According to dielectric-dependent r2SCAN hybrid on r2SCAN geometries, substitutional Al on the Si site at the interstitial-type Frank partial dislocation in elemental silicon (Fd-3m) (Burgers vector 1/3⟨111⟩, line along ⟨110⟩, fault plane (111), core structure: 5/7 ring, with every atom fourfold, one defect per 15.4 Å of line) (remark: the same calculation in r2SCAN missed its lab check) has a dislocation binding energy of the defect with charge -1, positive if attractive of 0.69 eV. According to r2SCAN, N substituting for C at the C-core Lomer edge dislocation in carborundum (F-43m) (Burgers vector 1/2⟨110⟩, line along ⟨110⟩, glide plane (001), core structure: 5/7 ring, one defect per 12.3 Å of line) (remark: this method missed its lab check in Si; the crystal between the cell's cores is strongly sheared) has a dislocation binding energy for a Fermi level 0.34 eV above the valence band maximum, positive if attractive of 0.95 eV and a dislocation binding energy for a Fermi level 1.66 eV above the valence band maximum, positive if attractive of 0.95 eV. At the r2SCAN level, Mg dopant on the Ga sublattice at the As-core Lomer dislocation (pure edge) in gallium monoarsenide (F-43m) (Burgers vector 1/2⟨110⟩, line along ⟨110⟩, glide plane (001), core structure: 5/7 ring, one defect per 16.0 Å of line) (remark: this method missed its lab check in Si; includes the potential of a charged line, which depends on the cell; the crystal between the cell's cores is strongly sheared) shows a dislocation binding energy for a Fermi level 0.24 eV above the valence band maximum, positive if attractive of 1.23 eV and a dislocation binding energy for a Fermi level 0.37 eV above the valence band maximum, positive if attractive of 1.23 eV. According to RPBE on PBEsol geometries, Re on Mo's site at the 1/2⟨111⟩ screw dislocation in Mo (Im-3m) (Burgers vector 1/2⟨111⟩, line along ⟨111⟩, one defect per 8.1 Å of line) (remark: the same calculation in r2SCAN missed its lab check in other metals) has a segregation energy to the dislocation, sign chosen so that positive means attraction of 0.11 eV. According to HSE06 on r2SCAN geometries, interstitial Li at the 90° Shockley partial in Ge (Fd-3m) (Burgers vector 1/6⟨112⟩, line along ⟨110⟩, glide plane (111), core structure: glide set, with the double-period reconstruction, one defect per 16.1 Å of line) (remark: the same calculation in r2SCAN missed its lab check in Si; an electronic state is unsure) has a dislocation binding energy for a Fermi level 0.04 eV above the valence band maximum, positive if attractive of 0.25 eV and a dislocation binding energy for a Fermi level 0.61 eV above the valence band maximum, positive if attractive of 0.25 eV. According to r2SCAN on PBEsol geometries, Bi solute substituting for Rh at the 60° dislocation with Burgers vector 1/2⟨110⟩ in elemental rhodium (Fm-3m) (slip vector 1/2⟨110⟩ on (111), line sense along ⟨110⟩, one defect per 8.0 Å of dislocation length) (remark: this method missed its lab check in other metals) has a segregation energy to the dislocation, sign chosen so that positive means attraction of 0.95 eV. According to r2SCAN on PBEsol geometries, Pt_W at the 1/2⟨111⟩ screw dislocation in wolfram (Im-3m) (b = 1/2⟨111⟩, line direction ⟨111⟩, defect spacing of 8.2 Å along the line) (remark: this method missed its lab check) has a segregation energy to the dislocation, sign chosen so that positive means attraction of 1.37 eV. At the PBEsol level, the copper vacancy at the edge dislocation with b = 1/2⟨110⟩ in copper (Fm-3m) (slip vector 1/2⟨110⟩ on (111), line sense along ⟨112⟩, one defect per 8.7 Å of dislocation length) (remark: the same calculation in r2SCAN missed its lab check) shows a segregation energy to the dislocation, sign chosen so that positive means attraction of 0.34 eV. At the r2SCAN on PBEsol geometries level, P solute substituting for Al at the 60° dislocation with Burgers vector 1/2⟨110⟩ in aluminium (Fm-3m) (slip vector 1/2⟨110⟩ on (111), line sense along ⟨110⟩, one defect per 8.5 Å of dislocation length) (remark: this method missed its lab check) shows a segregation energy to the dislocation, sign chosen so that positive means attraction of 0.41 eV. According to r2SCAN, S substituting for N at a c-type threading screw dislocation (TSD) in gallium mononitride (P63mc) (screw dislocation, b = [0001], line parallel to b, lowest-energy core configuration found, 1 defect per 10.4 Å of dislocation length) (remark: this method missed its lab check in Si) has a dislocation binding energy of the defect with charge +1, positive if attractive of 1.81 eV. According to PBEsol, H in an interstitial site at an edge ⟨a⟩ dislocation on the basal plane of elemental ruthenium (P63/mmc) (b = 1/3⟨11-20⟩, ξ ∥ ⟨1-100⟩, gliding on (0001), periodic images of the defect 9.3 Å apart along the line) (remark: the same calculation in r2SCAN missed its lab check in other metals) has a segregation energy to the dislocation, sign chosen so that positive means attraction of 0.41 eV. At the PBEsol level, Hf_Ir at the 1/2⟨110⟩ edge dislocation in iridium (Fm-3m) (slip vector 1/2⟨110⟩ on (111), line sense along ⟨112⟩, one defect per 9.4 Å of dislocation length) (remark: the same calculation in r2SCAN missed its lab check in other metals) shows a segregation energy to the dislocation, sign chosen so that positive means attraction of 1.02 eV.